First-principles data

| Crystal | Space group | Method | Shear modulus [GPa] | E [GPa] |
|---|---|---|---|---|
| Ni5Ge2B | I4/mcm | GGA-PBE | 30 | 86 |
| tetragonal LiBe2BO4 | I-42m, No. 121 | r²SCAN | 138 | 339 |